Zn2TeS (Cm)
functional: DFT-r2SCAN
binding energy of a hydrogen-like donor: 22.4 meV
orbital radius of a hydrogen-like donor: 32.0 Å
static permittivity that screens a point charge: 10.0

intermetallic Ta$_2$Ni$_3$Ru$_3$(010) surface (#47)
functional: DFT-r2SCAN
surface energy: 2.9 J/m2